Simulation summary

## KScSnF6 [P3]
DFT-r2SCAN results
electron effective mass m*: 1.40 m_0